Computed values

Within PBE0-D3(BJ)//ωB97X-D3(BJ), the gas-phase dipolar dissociation e⁻ + Ag(NH₃) → NH₃⁺ + Ag⁻ + e⁻ (remark: not checked against measurements) is found to have a 0 K thermochemical limit for the reaction of 9.14 eV.

A Fe-for-Hf substitution (Fe(Hf)) in m-hafnia (charge +1, spin 5/2, about C1 symmetry, nucleus: O with 1 Fe at 1.98 Å and 3 Hf at 2.18 to 2.46 Å, 1.98 Å from the atom with the most spin) was studied in hybrid DFT (HSE06), where its l = 1 component of the spin population in the atom's PAW sphere equals 0.009 electrons.

Within transition-state theory on PBEsol with r2SCAN+rVV10's prefactor, a single Cu adatom at an A-type step on Cu(111) with Al in every other edge site (remark: the same calculation in r2SCAN+rVV10 missed its lab check on barriers; the added element's arrangement is assumed) is found to have a step-down hop rate per path at 25 °C of 79000 s⁻¹, a step-down hop rate per path at 100 °C of 2.5e+06 s⁻¹, a step-down hop rate per path at 250 °C of 1.3e+08 s⁻¹ and a step-down hop rate per path at 400 °C of 1.1e+09 s⁻¹.

The complex formed by a substitutional In dopant and H in an interstitial position (In(Si)–Hᵢ) in silicon-I (charge 0, atom: In with 1 H at 1.88 Å and 3 Si at 2.48 to 2.51 Å, part of the defect) was studied in r2SCAN ΔSCF (remark: such values missed their lab check, which had only other elements; one k-point can split like atoms by about 0.3 eV), where its In 3d core-level binding energy shift relative to substitutional In on the Si site in charge state -1 equals 0.97 eV, its initial-state In 3d binding-energy shift with respect to the In_Si defect with charge -1 equals 0.85 eV and its In 3d XPS shift due to final-state effects (referenced to indium substituting for silicon in the -1 charge state) equals 0.12 eV.